Q: What does HISS give for Nb6NiCu(1 0 0) (I4/mmm) (slab thickness = 11.6 Å)?
A: The D(E) averaged from about 0.2 eV below to about 0.2 eV above EF is 0.786 states/eV per atom.

Task: estimate the hybrid DFT (HSE06) result for Ti2NbIn(1 1 0) (Fm-3m) (slab thickness = 9.2 Å).
Answer: D(E) averaged from about 0.2 eV below to about 0.2 eV above EF 0.703 states/eV per atom

Task: estimate the DFT (LDA) result for the (100) surface of ZrTiAg (I4mm) (9.3 Å film).
Answer: D(E) averaged from about 0.2 eV below to about 0.2 eV above EF 1.273 states/eV per atom

Task: estimate the DFT (PBEsol) result for the (100) surface of MnNiCu2 (I4/mmm) (7.0 Å film).
Answer: D(E) averaged from about 0.2 eV below to about 0.2 eV above EF 0.610 states/eV per atom, spin polarisation near the Fermi level -37.72 % and maximum local spin moment 3.861 μ_B

Task: estimate the rMS-RPBEl result for ScFeSi(1 0 0) (P4/nmm) (slab thickness = 5.8 Å).
Answer: D(E) averaged from about 0.2 eV below to about 0.2 eV above EF 0.957 states/eV per atom

Task: estimate the HSEsol result for Mg4Ag3Sn(11-20) (R-3m) (slab thickness = 11.8 Å).
Answer: D(E) averaged from about 0.2 eV below to about 0.2 eV above EF 0.309 states/eV per atom

Task: estimate the DFT (r2SCAN) result for NbW3Mo (Fmm2).
Answer: D(E) averaged from about 0.2 eV below to about 0.2 eV above EF 0.414 states/eV per atom

Task: estimate the hybrid DFT (HSE06) result for MgRuGa (I4mm).
Answer: D(E) averaged from about 0.2 eV below to about 0.2 eV above EF 0.289 states/eV per atom and average electron speed at the Fermi level 6.704 10⁵ m/s

Q: What does DFT (LDA) give for Pd2Au2AgCu2 (C2/m)?
A: The D(E) averaged from about 0.2 eV below to about 0.2 eV above EF is 0.300 states/eV per atom.

Task: estimate the DFT (r2SCAN) result for the (311) surface of L12 TiPd3 (Pm-3m) (7.0 Å film).
Answer: D(E) averaged from about 0.2 eV below to about 0.2 eV above EF 0.573 states/eV per atom

Task: estimate the r2SCAN+D3(BJ) result for HfNbSnS6 (P312).
Answer: D(E) averaged from about 0.2 eV below to about 0.2 eV above EF 0.241 states/eV per atom

Task: estimate the hybrid DFT (HSE06) result for TiW2(0 0 1) (I4/mmm) (slab thickness = 4.7 Å).
Answer: D(E) averaged from about 0.2 eV below to about 0.2 eV above EF 0.839 states/eV per atom